crystal; system; method; remark; result
a-Si3N4 surface bearing 4.3 NH2 groups and 4.3 NH groups per nm²; "HfCl4 adsorbed on a full inhibitor layer of 1,2-ethanedithiol (bound by ethanedithiol + NH2* → C2H5S2* + NH3; 3.4 per nm²), less one molecule per cell,, 1.16 nm² cell, gas at 10 Pa"; transition-state theory on r2SCAN+rVV10; "not checked against measurements; one patch of a glass that a learned potential made; the reference layer relaxed to a lower form; the slab has a lower form; with estimated vibrations"; log10 of the equilibrium fractional coverage by the intact molecule, ignoring reactions (250 °C) -2.1
a-SiO2 (4.1 OH/nm²); "TaCl5 adsorbed on a full inhibitor layer of (dimethylamino)trimethylsilane (bound by SiMe3(NMe2) + H* → SiC3H9* + C2H7N; 2.8 per nm²), 1.45 nm² cell, gas at 10 Pa"; transition-state theory on rev-vdW-DF2//r2SCAN+rVV10; "not checked against measurements; one patch of a glass that a learned potential made; the slab has a lower form; with estimated vibrations"; log10 of the equilibrium fractional coverage by the intact molecule, ignoring reactions (400 °C) -10.2
a-HfO2 (6.7 OH/nm²); "(cyclopentadienyl)tris(dimethylamido)hafnium adsorbed on a full inhibitor layer of butanethiol (bound by BuSH + OH* → C4H9S* + H2O; 3.3 per nm²), 1.19 nm² cell, gas at 10 Pa"; transition-state theory on ωB97M-V//r2SCAN+rVV10; "not checked against measurements; one patch of a glass that a learned potential made; with estimated vibrations"; log10 of the equilibrium fractional coverage by the intact molecule, ignoring reactions (250 °C) -6.4
bare (110) face of tungsten; "Mo(C6H6)2 adsorbed on a full inhibitor layer of aniline (bound by aniline → C6H6N* + ½ H2; 2.0 per nm²), 1.48 nm² cell, gas at 10 Pa"; transition-state theory on optB88-vdW//r2SCAN+rVV10; "not checked against measurements; a structure isn't fully relaxed; with estimated vibrations"; log10 of the equilibrium fractional coverage by the intact molecule, ignoring reactions (250 °C) -3.9
a-Al2O3 (7.2 OH/nm²); "MoO2Cl2 adsorbed on a full inhibitor layer of (dimethylamino)trimethylsilane (bound by SiMe3(NMe2) + H* → SiC3H9* + C2H7N; 2.7 per nm²), less one molecule per cell,, 1.11 nm² cell, gas at 10 Pa"; transition-state theory on rev-vdW-DF2//r2SCAN+rVV10; "not checked against measurements; one patch of a glass that a learned potential made; the slab has a lower form; with estimated vibrations"; log10 of the equilibrium fractional coverage by the intact molecule, ignoring reactions (400 °C) -3.9
bare (0001) face of ruthenium; "bis(2,4-dimethylpentadienyl)ruthenium adsorbed on a full inhibitor layer of butanethiol (bound by BuSH → C4H9S* + ½ H2; 5.7 per nm²), less one molecule per cell,, 1.57 nm² cell, gas at 10 Pa"; transition-state theory on r2SCAN+rVV10; "not checked against measurements; with estimated vibrations"; log10 of the equilibrium fractional coverage by the intact molecule, ignoring reactions (250 °C) -9.4
TiN(111) capped by 1 ML O in the next-layer N positions, with one in three O bearing H; butylphosphonic acid adsorbed, 0.93 nm² cell, gas at 10 Pa; transition-state theory on rev-vdW-DF2//r2SCAN+rVV10; not checked against measurements; log10 of the equilibrium fractional coverage by the intact molecule, ignoring reactions (250 °C) -1.1
bare (111) face of copper; "tetrakis(ethylmethylamido)hafnium adsorbed on a full inhibitor layer of butylphosphonic acid (bound by BuPO3H2 → PC4H10O3* + ½ H2; 5.4 per nm²), less one molecule per cell,, 1.48 nm² cell, gas at 10 Pa"; transition-state theory on rev-vdW-DF2//r2SCAN+rVV10; "not checked against measurements; the reference layer relaxed to a lower form; with estimated vibrations"; log10 of the equilibrium fractional coverage by the intact molecule, ignoring reactions (250 °C) -12.2